Simulation summary

We ran rev-vdW-DF2 on MoO$_{3}$* on Mo(321) (1.11 nm² of surface per periodic cell) (remark: at best metastable in rev-vdW-DF2; lies above a mixture of thinner and denser layers in rev-vdW-DF2) and found that its surface work function at 1.8 adsorbates/nm² is 4.73 eV, its Bader net charge per adsorbed species (mean) at 1.8/nm² is -2.20 e, its surface work function at 2.7 adsorbates/nm² is 4.89 eV and its Bader net charge per adsorbed species (mean) at 2.7/nm² is -1.90 e. When a Zn atom (bonded to 4 O; 3.75 Å from the defect) at interstitial H (charge -1; as a hydroxyl; nearest metals Zn at 2.3 Å, Zn at 2.3 Å, Ga at 2.4 Å, Zn at 2.4 Å and Zn at 2.6 Å) in amorphous Ga-Zn-O with Ga:Zn = 1:5 is calculated with LAK on r2SCAN geometries (remark: such values missed their lab check; a learned potential made the glass; it may ionize in a larger cell; metals trap two of the electrons, and in HSE06 such forms are almost never as stable as charge +1; the sign means little, as η is near 1), the nuclear quadrupole coupling constant C_Q of ⁶⁷Zn is 29.4 MHz. When a Zn atom (bonded to 4 O at 1.91 to 2.17 Å) in amorphous phase of In-Ga-Zn-O with 2:1:3 cation stoichiometry (defect-free, melt-quenched sample 5) is calculated with LAK on r2SCAN geometries (remark: such values missed their lab check; a learned potential made the glass), the nuclear quadrupole coupling constant C_Q of ⁶⁷Zn is -28.0 MHz. We ran LC-ωPBE-D3(BJ)/SMD//B3LYP-D4 on the aqueous oxidation of the Ge-H bond of GeH3-H by peracetic acid with HF (3 further explicit waters, etchant at 1 mol/L, its parts already together, one-step oxidation) (remark: this method missed its lab check; the change with temperature is unreliable; B3LYP-D4 and ωB97M-V disagree, so the saddle may be misplaced; ωB97M-V's barriers for Ge and SiGe are far above those from measured etch rates) and found that its decadic logarithm of the Eyring–Polanyi rate per bond in s⁻¹ at 80 °C with the pre-formed etchant complex at 1 mol dm⁻³ is -11.3. When gaseous Co(CF3)(CO)4⁺ (doublet, cation of: tetracarbonyl(trifluoromethyl)cobalt) is calculated with ωB97X-D3(BJ), the lowest Hirshfeld ligand spin population ρ$_{s}$(CO) is 0.00 and the max. Hirshfeld spin population per carbonyl ligand is 0.03. We ran RPBE ΔSCF on r2SCAN+rVV10 geometries on a surface Ta atom (bonded to 10 Ta, and to Si of the adsorbate; level with the adsorbate-free surface's top heavy atom) beside reacted SiMe3Cl (split into C3H9Si (on Ta) and Cl (on Ta)) on bare Ta(110) slab (coverage 0.81 × 10¹⁴ cm⁻²) (remark: its lab check passed, but had no case like this; other products may be lower) and found that its Ta 4f7/2 binding energy (referenced to the Fermi level, calibrated to one measured line) is 21.85 eV and its Ta 4f7/2 binding energy shift relative to the substrate peak is 0.28 eV. When a Zn atom (bonded to 4 O; 3.13 Å from the defect) at an O vacancy holding one H (charge +1; as H on metal; the missing O was bonded to 2 Ga and 1 Zn; nearest metals Ga at 1.6 Å, Ga at 2.0 Å, Zn at 2.5 Å, Zn at 3.1 Å and Zn at 3.3 Å) in amorphous Ga-Zn-O with Ga:Zn = 1:1 is calculated with HSE06 on r2SCAN geometries (remark: such values missed their lab check; a learned potential made the glass), the nuclear quadrupole coupling constant C_Q of ⁶⁷Zn is 23.8 MHz. We ran rev-vdW-DF2 on cyclo[CH(CH2CH3)CH2CH2CH2CH2] adsorbed on Al-terminated NiAl(100) and found that its longest intra-adsorbate C-C bond length is 1.55 Å. When the short-circuited WN/wz-Ga$_{0.67}$Sc$_{0.33}$N/WN heterostructure (W-terminated electrodes, all layers (0001)-oriented) (8 cation planes thick, ordered alloy with zigzag chains of the rarer cation, NiAs-type WN strained to fit the film, single domain, planes counted from the interface that the polarization points away from) is calculated with r2SCAN+rVV10 (remark: not checked against measurements; an interface reacted), the average atoms-in-molecules (AIM) charge per cation in cation layer 7 is 1.30 e and the average atoms-in-molecules (AIM) charge per cation in cation layer 8 is 0.46 e. We ran ωB97M-V/C-PCM//B3LYP-D4 on the Si–Si oxidation reaction between the HO$_{2}$⁻ anion and the SiF$_{3}$–SiH$_{2}$SiH$_{3}$ molecular cluster model of silicon in water (stepwise oxidation mechanism, 3 additional explicit waters, etchant concentration 1 mol/L) (remark: this method missed its lab check) and found that its Gibbs energy of the fourth transition state relative to the separated reactants (2 Si-O bonds form, Si-Si breaks, O-O breaks and H transfer, 25 °C) is -22.5 kJ/mol and its ΔG$_{PC}$ relative to isolated reactants (T = 25 °C) is -604.2 kJ mol⁻¹. We ran DFT (r2SCAN) on Cd on Ga's site next to Cd on Ga's site in wurtzite GaN [P63mc] (net spin 3 μB at charge +1 and 2 μB at charge 0) (remark: the spin is unsure; one charge would lose its carrier to a band; such energies were too low in their lab check) and found that its photon energy of vertical emission on electron capture at charge +1, if radiative is 2.36 eV. When a Sb adatom on Fe(100) is calculated with transition-state theory on r2SCAN+rVV10 with RPBE's prefactor (remark: this method missed its lab check on barriers; the prefactor is assumed, and may be tenfold off), the exchange rate per path with a surface atom at 25 °C is 3.2e-12 s⁻¹, the exchange rate per path with a surface atom at 100 °C is 2.2e-07 s⁻¹, the exchange rate per path with a surface atom at 250 °C is 0.069 s⁻¹ and the exchange rate per path with a surface atom at 400 °C is 78 s⁻¹. When Al at the Sc position in cubic scandia (charge +1, C1 symmetry, atom: the defect's Al, with 5 O as neighbours) is calculated with PBEsol at r2SCAN's lattice, the Einstein frequency along the stiffest axis (all other atoms fixed) is 373 cm^-1. When the 10 O atoms (those within 4 Å of the defect) at an O vacancy (charge 0; the missing O was bonded to 2 Ga and 1 Zn; nearest metals Ga at 1.7 Å, Zn at 1.7 Å, Ga at 2.4 Å, Ga at 3.2 Å and Ga at 3.5 Å) in amorphous Ga-Zn-O with Ga:Zn = 2:1 is calculated with DFT (r2SCAN) (remark: not checked against measurements; a learned potential made the glass), the average initial-state O 1s core-level binding energy shift relative to the same atoms in the defect-free structure is 0.05 eV. We ran HSE06-D3(BJ)//r2SCAN+rVV10 on the reaction O-H* + SiI4 → O-SiI3* + HI (first ligand exchange) on hydroxylated monoclinic HfO$_{2}$($\bar{1}$11), with 2.3 terminal OH and 2.3 bridging OH per nm² (calculated in a cell of 1.31 square nanometers) (remark: the reference surface relaxed to a lower form; the surface rearranged as it relaxed) and found that its calculated thin-slab band gap with surface states for the starting surface is 5.86 eV, its pre-reaction HOMO level of the slab relative to E$_{vac}$ is -7.53 eV, its energy of the slab's lowest unoccupied state relative to the vacuum level before reaction is -1.67 eV, its calculated band gap of the thin slab after the reaction step (surface states included, any gas-phase product removed) is 4.53 eV, its vacuum-aligned highest occupied eigenvalue of the slab in the final state without any gas-phase product is -7.31 eV and its E$_{LUMO}$ − E$_{vac}$ of the slab after reaction, with any gaseous byproduct removed is -2.77 eV. When Mo on In's site next to a vacancy of In in bixbyite In2O3 [Ia-3] (charge +1, spin 1/2, on the In site with 6 O at a mean 2.18 Å and the In site with 6 O at a mean 2.19 Å, about C1 symmetry, nucleus: In with 6 O at 2.11 to 2.22 Å, 2.16 Å from the atom with the most spin) is calculated with r2SCAN on HSE06 geometries (remark: this charge is never the stable one; the isotropic part lacks core polarization), the isotropic part of the ¹¹⁵In hyperfine interaction is -132 MHz and the ¹¹⁵In dipolar hyperfine coupling T (A∥ = A$_{iso}$ + 2T) is -2.14 MHz. We ran PBEsol on r2SCAN geometries on vanadium at the Ta position in Ta$_{2}$AlC [#194] (remark: not checked against measurements) and found that its dissolution energy of V with elemental bulk V and Ta as reference states is 0.20 eV. We ran optB88-vdW//rev-vdW-DF2 on *CH$_{3}$CH$_{2}$I → *CH$_{3}$CHI + *H on PF$_{3}$*-precovered Ir(111), 2.9 PF$_{3}$* nm⁻² (1.03 nm² of surface per periodic cell) (remark: not checked against measurements; an adsorbed state may be short-lived) and found that its reaction energy with each species adsorbed separately is 0.28 eV. When the gas-phase abstraction Ni(tmeda)Cl2 + Cl → Ni(CH3N(CH2)CH2CH2N(CH3)CH3)Cl2 + HCl (tmeda: tetramethylethylenediamine) is calculated with transition-state theory with Eckart tunneling on PBE0-D3(BJ)//ωB97X-D3(BJ) (remark: not checked against measurements; spin-contaminated; part of the path wasn't followed, so the barrier may be higher; a lower saddle may exist), the log₁₀ of the rate coefficient in cm³ molecule⁻¹ s⁻¹ at 100 °C in the high-pressure limit is -19.2, the log₁₀ of the rate coefficient in cm³ molecule⁻¹ s⁻¹ at 200 °C in the high-pressure limit is -17.9, the log₁₀ of the rate coefficient in cm³ molecule⁻¹ s⁻¹ at 300 °C in the high-pressure limit is -17.0 and the log₁₀ of the rate coefficient in cm³ molecule⁻¹ s⁻¹ at 400 °C in the high-pressure limit is -16.4. When the reaction Sn(NMe2)4 → Sn(NMe2)3* + NMe2* (dissociative adsorption) on bare α-quartz SiO2(0001), closed by siloxane bridges (cell cross-section 1.44 nm² parallel to the surface) is calculated with r2SCAN+rVV10, the zero-point energy correction to the activation energy from the adsorbed state is 0.02 eV, the ZPE correction to the transition state energy, referenced to the separated reactants is 0.03 eV and the ZPE correction to the adsorption energy of the unreacted adsorbed state is 0.01 eV. We ran RPBE on a single Fe adatom at an A step (with a square microfacet) of Ni(111) and found that its distance to the nearest Ni atom at the step's foot is 2.34 Å, its QTAIM charge at the foot of the step is 0.37 e and its absolute Hirshfeld spin moment at the foot of the step is 3.26 μB. We ran rev-vdW-DF2 on the reaction Al(CH3)2Cl* → Al(CH3)2* + Cl* on Al-terminated RuAl(100) precovered with 1.9 dmbd per nm² (1.61 nm² cell, dmbd: 2,3-dimethylbutadiene) (remark: the barrier may be too high, as the path starts above the reactants' lowest state; the saddle has no imaginary mode on a rigid slab) and found that its transition-state Al–Cl bond length for the bond being broken is 3.16 Å, its net charge on the adsorbate at the saddle point (Bader partitioning) is -0.34 e and its zero-point energy correction to the forward activation energy is -0.03 eV. We ran DD-RSH-CAM on Au at the B position in c-boron nitride (remark: spin-orbit coupling matters here, and is left out; less sure for a partly filled d or f shell; a charge may not be stable) and found that its E(+2/+1) - E$_{VBM}$ is 0.14 eV and its E$_{CBM}$ - E(+2/+1) is 6.40 eV. We ran DFT (r2SCAN) on a free-standing [001] NW (diameter 1.06 nm) of Al$_{3}$Ti (titanium trialuminide) [#139] (Al3Ti-type (D022), 48 atoms per axial period, composition Al$_{36}$Ti$_{12}$, 300 K, transport along the wire) (remark: not checked against measurements; partly reconstructed from the ideal cut; magnetic here, unlike the bulk, perhaps spuriously; functionals differ widely on its moments; another spin state competes) and found that its ballistic quantum conductance at ΔE$_{F}$ = -0.2 eV is 4.00 G₀, its ballistic quantum conductance at ΔE$_{F}$ = -0.1 eV is 3.98 G₀, its ballistic quantum conductance at ΔE$_{F}$ = +0.1 eV is 1.78 G₀ and its ballistic quantum conductance at ΔE$_{F}$ = +0.2 eV is 2.82 G₀. When polar orthorhombic Hf$_{0.5}$Zr$_{0.5}$O$_{2}$ (space group Pca2_1) with 3.12% of the cations replaced by Al and 3.12% by P (fully relaxed, single Hf$_{15}$Zr$_{15}$AlPO$_{64}$ SQS) is calculated with hybrid DFT (HSE06) (remark: not checked against measurements; uncertain, as one strain is very soft), the B$_{VRH}$ is 172 GPa and the G$_{H}$ is 84 GPa. When acid-mediated (H$_{3}$O⁺) hydrolytic scission of the Si–O bond in aqueous Si(OH)$_{3}$-OTi(OH)$_{3}$ (a molecular model of titanium silicate) (3 additional explicit water molecules, 1 M etchant, associative mechanism) is calculated with PBE0-D3(BJ)/SMD//B3LYP-D4 (remark: this method missed its lab check; the change with temperature is unreliable; the metal has fewer neighbors than in many solids, so may react far more easily than its film; the metal may hold too few waters; forms with a further bridge, which can be much lower, were left out), the log₁₀(k$_{TST}$/s⁻¹) per bond (80 °C, [etchant] = 1 M) is 2.2 and the log₁₀(k$_{TST}$/s⁻¹) per bond (160 °C, [etchant] = 1 M) is 2.2. When Mn on Ge's site in rutile GeO2 [P42/mnm] (charge -1, spin 2, about D2h symmetry, nucleus: O with 3 Ge at 1.86 to 1.93 Å, 3.45 Å from the atom with the most spin, mean of 4 alike) is calculated with r2SCAN on HSE06 geometries (remark: in a test radical the isotropic part was over 25% off the all-electron value), the Fermi contact hyperfine coupling a$_{iso}$ of ¹⁷O is -0.78 MHz and the ¹⁷O dipolar hyperfine coupling T (A∥ = a$_{iso}$ + 2T) is -0.25 MHz. We ran ωB97X-D3(BJ) on the gas-phase protolysis Pt(CH3)3Cp + PH3 → Pt(CH3)2(PH2)Cp + CH4 and found that its molar reaction entropy Δ$_{r}$S at T = 298 K and p = 1 bar is -19.7 J/(mol K) and its change in zero-point energy on reaction is 6.6 kJ mol⁻¹. When a defect pair of vanadium in an interstitial position and a substitutional Au atom in c-silicon (most stable geometry for each charge state) is calculated with DD-r2SCAN (remark: the spin is unsure), the relaxation volume in charge state +1 with the Fermi level at the valence band maximum is 10.1 Å3, the Ω$_{rel}$ for q = +1 with E$_{F}$ at the conduction-band minimum is 7.4 Å3, the minimum dE_f/dε over defect orientations for biaxial tensile strain in the (001) plane, q = +1, E$_{F}$ at the VBM is -127 meV/%, the biaxial strain coefficient of the defect formation energy ((001) plane, tensile positive), highest value over all orientations, charge state +1, Fermi energy at the valence-band edge is 17 meV/%, the strain derivative of the defect formation energy for uniaxial stress along [110] (tensile strain positive), charge state +1, E$_{F}$ at the VBM, minimum over defect orientations is -59 meV/% and the max ∂E$_{form}$/∂ε for [110] uniaxial stress, tension positive, maximum taken over orientations, charge state q = +1, ε$_{F}$ = VBM is 8 meV/%. We ran r2SCAN+rVV10 on the band of the Zn-O stretch of O bonded to Ga, In and Zn (mixed with the In-O stretch of O bonded to Ga, In and Zn; skeletal bend at Ga bonded to five O; one mode per cell) at the reacting site before the step O-H* + O-ZnEt* → (O)2Zn* + C2H6 (earlier: ZnEt2 binds at O-H and loses Et as C2H6) on amorphous InGaZnO$_{4}$ surface carrying 6.9 × 10¹⁴ OH/cm² (cell covering 1.2 square nanometres) (remark: one small patch, and a learned potential made the glass) and found that its mean bond distance of the stretching bonds is 1.874 Å, its k$_{∥}$ (Cartesian, interatomic, along the bond) is 11.4 eV/Å² and its share of the assigned vibration in the band is 41 %. We ran rev-vdW-DF2 on a CH$_{2}$CO surface species on NiSi(010) with Ni and Si in the outermost layer (axis lengths b < a < c) (remark: this method missed its lab check) and found that its adsorption energy E$_{ads}$ (negative = bound) is -2.54 eV and its reaction energy to form it from the gases CH$_{4}$, H$_{2}$O and H$_{2}$ is 1.32 eV. We ran DFT (PBEsol) on the Zr atom at the [1$\bar{1}$00]-axis symmetric tilt grain boundary on the (11$\bar{2}$3) plane of hcp Ru (one solute per 0.83 nm² of boundary area) (remark: only its sign in r2SCAN was checked against measurements) and found that its Rice-Wang strengthening energy per solute atom (positive = strengthening, negative = embrittling), solute left at its as-cleaved site is -0.33 eV.